When the reaction Zr(CH3O)(MeCp)2(CH3)* → Zr(CH3O)(MeCp)2* + CH3* on Al-terminated D023-ZrAl3(110) is calculated with harmonic transition-state theory on r²SCAN+rVV10//rev-vdW-DF2 (remark: the same calculation in rev-vdW-DF2 missed its lab check on barriers), the decadic logarithm of the forward rate coefficient in s⁻¹ at 200 °C is 8.2, the decadic logarithm of the forward rate coefficient in s⁻¹ at 300 °C is 9.0, the decadic logarithm of the forward rate coefficient in s⁻¹ at 400 °C is 9.6, the lg(k_rev/s⁻¹) at 300 °C, site-normalised, unit coverages is 1.7 and the log10 of the reactive sticking probability at 300 °C is -0.1.
We ran r2SCAN on an In atom (bonded to 4 O; to 5 O without the defect; 3.61 Å from the defect) at an O vacancy holding one H (charge -1; as H on metal; the missing O was bonded to 3 In; nearest metals In at 1.7 Å, In at 1.9 Å, In at 2.2 Å, In at 3.3 Å and In at 3.7 Å) in non-crystalline In2O3 (remark: not checked against measurements; a learned potential made the glass; the structure isn't a minimum in HSE06; it may ionize in a larger cell; metals trap two of the electrons, and in HSE06 such forms are almost never as stable as charge +1; without the cell's charged background, about 0.2 eV higher per unit of positive charge; with the core hole its sign may differ) and found that its initial-state ΔBE(In 1s) vs. the In mean in the defect-free film is 0.38 eV and its initial-state In 1s core-level shift (CLS) from the same atom's binding energy in the pristine structure is 0.17 eV.
When a freestanding (100)-oriented HfO2 thin film 6 cation layers thick, cut from the ferroelectric orthorhombic Pca2_1 phase (polar axis along c, 1×2 supercell, clean surfaces, 2 Sc substituting for Hf in the outermost cation layer, 1 O vacancy, both per 51 Å² supercell) is calculated with r²SCAN+rVV10 (remark: not checked against measurements), the average ECN of Sc is 4.0, the average length of the bonds formed by scandium is 1.985 angstrom, the mean net atomic charge of Sc from Bader analysis is 2.04 e, the Sc–Sc NN distance is 3.69 angstrom, the d_min(Sc–V_O) is 2.39 angstrom and the bond-vector change averaged over bonds far from the dopants is 0.01 angstrom.
We ran HISS on Hf_Mg in B1 MgO (spin magnetic moments of 0 and 1 μB in charge states +2 and +1, respectively) (remark: this method missed its lab check) and found that its (+2/+1) double donor level above the valence band is 6.19 eV and its (+2/+1) double donor level below the conduction band is 1.62 eV.